{"formula": "HfO2(001) (monoclinic, clean surface)", "case": "surface O atom (bonded to W of the adsorbate; 2.8 Å above the adsorbate-free surface's top heavy atom) beside reacted WF6 (split into F5OW (with O from the slab, on Hf) and F (on Hf)), at a coverage of 0.95/nm²", "xc": "r2SCAN on r2SCAN+rVV10 geometries", "remark": "the surface is metastable, as it has a lower form; other products may be lower", "ground-state partial charge on O from Bader analysis [e]": -0.73}
{"formula": "alpha-quartz silica", "case": "Ga replacing Si adjacent to As replacing Si, charge 0, atom: O with 1 As at 1.65 Å and 1 Ga at 1.89 Å, 1.6 Å from the defect", "xc": "r²SCAN", "ground-state q_Bader(O) [e]": -1.15, "shift in the QTAIM atomic charge of O from its value in the defect-free crystal [e]": 0.48}
{"formula": "alpha-alumina", "case": "O vacancy defect adjacent to Cl replacing O, charge +1, atom: O with 3 Al at 1.80 to 1.90 Å, 2.7 Å from the defect", "xc": "r²SCAN", "ground-state q_Bader(O) [e]": -1.64, "shift in the QTAIM atomic charge of O from its value in the defect-free crystal [e]": 0.03}
{"formula": "bare a-InGaZnO4 surface", "case": "surface O atom (bonded to H, Ga and In; donating an H bond to O; 0.3 Å below the adsorbate-free surface's top heavy atom) beside reacted HCl (split into Cl (on Zn) and H (on O)), at a coverage of 0.86/nm²", "xc": "r2SCAN on r2SCAN+rVV10 geometries", "remark": "one small patch, and a learned potential made the glass; other products may be lower", "ground-state partial charge on O from Bader analysis [e]": -1.25, "Bader charge on O in the core-hole state, including the charge of the hole [e]": -0.79}